Calculated properties

Compound; Symmetry; System; Functional; Remark; Result
pre-reaction complex of the gas-phase ligand exchange SnCl4 + SiH3N(CH3)2 → Sn(N(CH3)2)Cl3 + SiH3Cl; -; calculated as a singlet; ωB97X-D3(BJ); -; "d(Sn–Cl) for the bond broken by the reaction 2.33 Å; Mayer bond order (MBO) of the Sn–Cl bond cleaved during the reaction 0.90; d(Si–N) for the bond broken by the reaction 1.81 Å; Mayer bond order (MBO) of the Si–N bond cleaved during the reaction 0.81; Sn-N bond distance (bond that forms during the reaction) 2.34 Å; Sn-N Mayer bond order (bond formed by the reaction) 0.44"
ZnInGaO4; R3m; Y on Zn's site, ordered model, charge +1, no free-carrier scattering, averaged over directions; PBEsol (partly with r2SCAN force constants) + T-matrix and Boltzmann transport; "the same calculation in r2SCAN missed its lab check on dopants that give free carriers; the defect's scattering is probably a little low; the real, disordered material conducts heat much less well"; concentration of defects at which the phonon thermal conductivity at 300 K falls by 10% 4.9e+19 cm^-3
an extra Ga atom in amorphous Si2N2O; -; charge +2, Fermi level at mid-gap, mean over cells' lowest sites; DD-PBE0 on r2SCAN geometries; "not checked against measurements; a learned potential made the glass; the guest binds to a flaw of the glass in some cells; the glass settled further in some cells"; solution energy relative to a free Ga atom 0.56 eV
amorphous mixed oxide of indium, gallium and zinc in the atomic proportions 10:1:1; -; O atom (bonded to 2 In, 1 Ga and 1 Zn at 1.91 to 2.30 Å), undefected host, quenched structure no. 3; HSE06 on r2SCAN geometries; "such values missed their lab check; a learned potential made the glass"; ¹⁷O NMR quadrupolar coupling parameter C_Q 3.97 MHz
the gas-phase reaction InMe2(NEt2) → InHMe2 + EtN=CHMe; -; -; ωB97M(2)//PBE0-D3(BJ); not checked against measurements; ΔH^‡(298 K), single step 124.6 kJ/mol
the reaction SiH2N(CH3)2* → SiHN(CH3)2* + H* on Si-terminated C54-TiSi2(111); -; -; rev-vdW-DF2; not checked against measurements; ΔE_rxn (species adsorbed separately) 0.18 eV
calcium-doped HfO2 in the polar Pca2_1 phase, Ca on 3.12% of cation sites with compensating V_O on 1.56% of O sites; -; (001) film, -3% epitaxial strain, one Hf31CaO63 SQS supercell; HSE06 on r2SCAN+rVV10 geometries; not checked against measurements; calculated bandgap energy (counting any defect levels) 5.22 eV
near-interfacial V_Si center in a HfO2-on-Si(001) stack; -; 3.1 Å into the Si from interface 1, the upper (001) face of Si against HfO2, at a site bonded to 4 Si, Fermi level at the VBM of Si, against Si; HSE06; "one site in one model; includes a wider rearrangement of the stack; the carrier is trapped on other atoms nearby; not checked against measurements"; formation energy, charge state +1 2.60 eV
perovskite-phase SrTiO3 with Al occupying 1 of the Ti sites and F occupying 1 of the O sites in 8 formula units; -; minimum-energy configuration among those sampled, fully optimized, P1 symmetry, a ≤ b ≤ c in pseudocubic notation; PBEsol; "not checked against measurements; its symmetry isn't settled; omits the quantum motion that keeps real SrTiO3 non-polar; includes local shifts around the defects"; "mean polar displacement Δ_Ti along a 0.007 Å; average polar shift of Ti in the b direction 0.008 Å; average c-axis polar displacement of titanium atoms 0.087 Å"
monoclinic ZrO2; -; iron-for-zirconium substitution (Fe_{Zr}), charge +2, spin 3, about C1 symmetry, nucleus: Zr with 7 O at 2.04 to 2.28 Å, 3.13 Å from the atom with the most spin; PBEsol on HSE06 geometries; "hardly checked against measurements for such a metal; not a gapped ground state in this method; the isotropic part is numerically unsure by about 3 MHz; the isotropic part lacks core polarization"; ⁹¹Zr isotropic hyperfine coupling constant -2.62 MHz
La2Li2Ge3; Cmcm; after r2SCAN structural relaxation, unit cell with a < c < b; PBEsol; -; "areal ballistic conductance for transport normal to the (001) plane 0.127 ×10¹⁵ S/m²; areal ballistic conductance for transport normal to the (100) plane 0.128 ×10¹⁵ S/m²; areal ballistic conductance for transport normal to the (010) plane 0.0678 ×10¹⁵ S/m²; areal ballistic conductance for transport normal to the (110) plane 0.127 ×10¹⁵ S/m²; areal ballistic conductance for transport normal to the (101) plane 0.129 ×10¹⁵ S/m²; areal ballistic conductance for transport normal to the (011) plane 0.122 ×10¹⁵ S/m²"
the reaction Ti(N(CH3)2)2(NH3)Cl2* → Ti(N(CH3)2)2Cl2* + NH3* on N/Ti-terminated TiN(100); -; -; rev-vdW-DF2; -; "Ti-N bond length in the transition state (breaking bond) 3.85 Å; magnitude of the imaginary vibrational wavenumber at the saddle point, slab kept rigid 118 cm⁻¹; q_ads(TS), net Bader charge -0.70 e; zero-point vibrational energy correction to the forward reaction barrier -0.05 eV"
GaN(0001), with three F for every four top Ga atoms; -; top Ga atom (originally bonded to 3 N and 3 F), 1.40 nm² supercell; r2SCAN+rVV10; the polar slab has an unscreened field; "Bader charge q of the gallium atom 1.90 e; shortest surface bond of the Ga atom 1.98 Å"
reaction Cu(hfac)(vtms)* → Cu(vtms)* + hfac* on Al-terminated θ-CuAl2(001) precovered with 15.9 Al per nm²; -; 1.83 nm² cell, hfac: hexafluoroacetylacetonate, vtms: vinyltrimethylsilane, SiC5H12; harmonic transition-state theory on rev-vdW-DF2; "this method missed its lab check on clean surfaces' barriers; the surface itself rearranges; a bond is so stretched that an adsorbate may be little more than its pieces; an adsorbed state may be short-lived; it may split as it lands; the saddle has no imaginary mode on a rigid slab; may be too fast, as any rise to the separated fragments isn't counted"; "log10 kf(200 °C) in s⁻¹ 12.1; log10 kf(300 °C) in s⁻¹ 12.2; log10 kf(400 °C) in s⁻¹ 12.3"
clean Ir(111); -; "N atom (in C6H18N3Sn; bonded to 2 C and Sn) of reacted Sn(NMe2)4 (split into C6H18N3Sn (on Ir) and C2H6N (on Ir)), surface concentration Γ = 0.98 nm⁻²"; RPBE ΔSCF on r2SCAN+rVV10 geometries; "its lab check passed, but had no case like this; other products may be lower; the hole is probably overscreened in this small cell; a charge-transfer final state, so the main line may lie higher"; N 1s core-level binding energy relative to EF (calibrated against one experimental peak) 398.05 eV
R-type H-MoTe2 homobilayer with AbA BcB registry; -; compressed along the stacking direction at 4 GPa, stacking written bottom first, anions in caps; HSE06 on r2SCAN+rVV10 geometries; not checked against measurements; "energy spacing between the highest and second-highest valence bands at K 132 meV; difference in mean electrostatic potential at the atomic sites (upper layer minus lower) -101.5 mV"